Calculated properties

Formula & Case & Functional & Remark & Result \\
\hline
antiferrodistortive SrTiO$_3$ & Ir replacing Ti, charge 0, spin 1/2, about C1 symmetry, nucleus: O with 2 Ti at 1.88 to 2.03 Å and 2 Sr at 2.67 to 2.69 Å, 4.44 Å from the atom with the most spin & DFT-HSE06 & some of the distortion may be the host's own & ¹⁷O principal hyperfine coupling constant (smallest in magnitude) 0.32 MHz; ¹⁷O HFC principal value A$_{ii}$ (second largest in magnitude) 0.34 MHz; ¹⁷O A-tensor eigenvalue of largest magnitude -3.25 MHz; core-polarization contribution to the ¹⁷O isotropic hyperfine coupling constant 0.92 MHz \\
bilayer of GaSe-type Ga2SSe (Se-Ga-Ga-S from the bottom) on SnS2 in AbC BccB stacking & sites lettered from the bottom, anions in capitals, strained to a common lattice & r2SCAN+rVV10 & not checked against measurements & energy relative to AbC AbbA stacking -1.78 meV per unit cell; vdW gap d$_{vdW}$ (atomic plane to atomic plane) 3.203 Å; electrostatic potential offset between vacuum plateaus (top minus bottom) -155.4 mV; interlayer shear frequency ω$_S$ in the rigid-layer model 16.0 1/cm; rigid-layer LBM frequency 29.9 1/cm; sheet density of electrons donated by the lower layer to the upper layer -2.10 ×10¹² cm⁻² \\
one N2 molecule on free-standing monolayer 1H-MoS2 with a vacancy of one Mo and three of its S neighbours (cut from the upper face) & - & RPBE-D3(0) on r2SCAN+rVV10 geometries & r2SCAN+rVV10 missed its lab check on the few such cases measured; the defect has reconstructed, with an atom moved to another site & upper-side physisorption energy E$_{ads}$, negative for binding -0.142 eV \\
elementary step N$_2$H$_4$* → NH$_2$NH* + H* on EtCp-covered Ir(111) (1.2 EtCp nm⁻²) & 1.61 nm² cell & optB88-vdW//rev-vdW-DF2 & the same calculation in rev-vdW-DF2 missed its lab check on clean surfaces' barriers; any barrier to entering the layer is left out & transition-state energy referenced to the vapour-phase reactant -0.60 eV \\
substitutionally In-doped w-CdS (P6₃mc), In_Cd at 1.39% site fraction of the Cd sublattice, 2.8×10²⁰ cm⁻³ & periodic array of neutral dopants, at the undoped r2SCAN+rVV10 lattice, no spin-orbit coupling & TASK on r2SCAN geometries & the same calculation in HSE06 missed its lab check & calculated energy gap change of the dopant-free host with an equal number of excess electrons in a homogeneous neutralizing background -0.025 eV; absorption-edge upshift ΔE (undoped host + jellium, same electron concentration n) 0.642 eV; m*$_{opt}$ (undoped host + jellium, same electron concentration) 0.330 mₑ; Drude plasma frequency of the pristine host with the same electron concentration and a uniform compensating background 1.08 eV \\
the aqueous half-reaction [TeOF2(OH)3]⁻ + 2 H⁺ + 2 e⁻ ⇌ [TeF2(OH)3]⁻ + H2O & - & LC-ωPBE-D3(BJ)/SMD//B3LYP-D4 with no outer waters & the same calculation in ωB97M-V/SMD missed its lab check; the method's mean absolute error on like measurements is 0.44 V & standard electrode potential relative to the standard hydrogen electrode (SHE) 1.01 V \\
amorphous InGaZnO$_4$ generated with a cooling rate of 3 K/ps & Ga atom (neighbours O at 1.81, 1.84, 1.86 and 1.88 Å; nearest metal Zn at 2.95 Å), defect-free, quenched sample 6 & LAK ΔSCF on r2SCAN geometries & not checked against measurements; a learned potential made the glass & Ga 2p core-level binding energy shift relative to the Ga average in the defect-free film 0.07 eV \\
a single Hf adatom on Mo(100) & - & DFT-PBEsol & the same calculation in r2SCAN+rVV10 missed its lab check on barriers; probably depends on the cell's size & hopping barrier along the easiest diffusion direction 0.978 eV; exchange-mechanism migration barrier of the adatom at the surface 1.545 eV \\